{"compound": "fully strained Al₀.₂₅Ga₀.₇₅As epilayer on GaAs(001)", "system": "mean line of the regular Ga atoms inside the GaAs in a stack", "method": "r2SCAN ΔSCF on HSE06 geometries", "remark": "one small model of the interface; the alloy is an ordered stand-in", "difference of the Ga 2p binding energy from that of gaseous GaCl3 (the solid's counted from the valence band maximum of GaAs, and the gas's from the vacuum level) [eV]": -9.43}
{"compound": "SiO₂-covered GaN(1-100)", "system": "mean line of the regular Ga atoms inside the GaN in a stack", "method": "r2SCAN ΔSCF on HSE06 geometries", "remark": "one small model of the interface", "difference of the Ga 2p binding energy from that of gaseous GaCl3 (the solid's counted from the valence band maximum of GaN, and the gas's from the vacuum level) [eV]": -10.53}
{"compound": "a-Al₂O₃/a-InGaZn₄O₇ stack", "system": "mean line of the regular Ga atoms inside the amorphous InGaZn4O7 in a stack", "method": "HSE06 ΔSCF", "remark": "one small model of the interface", "difference of the Ga 2p binding energy from that of gaseous GaCl3 (the solid's counted from the valence band maximum of amorphous InGaZn4O7, and the gas's from the vacuum level) [eV]": -11.01}
{"compound": "amorphous HfO2 on amorphous InGaZn4O7", "system": "mean line of the regular Ga atoms inside the amorphous InGaZn4O7 in a stack", "method": "r2SCAN ΔSCF on HSE06 geometries", "remark": "one small model of the interface", "difference of the Ga 2p binding energy from that of gaseous GaCl3 (the solid's counted from the valence band maximum of amorphous InGaZn4O7, and the gas's from the vacuum level) [eV]": -10.32}
{"compound": "amorphous SiO2 on amorphous InGaZnO4", "system": "mean line of the regular Ga atoms inside the amorphous InGaZnO4 in a stack", "method": "PBEsol ΔSCF on HSE06 geometries", "remark": "one small model of the interface", "difference of the Ga 2p binding energy from that of gaseous GaCl3 (the solid's counted from the valence band maximum of amorphous InGaZnO4, and the gas's from the vacuum level) [eV]": -10.08}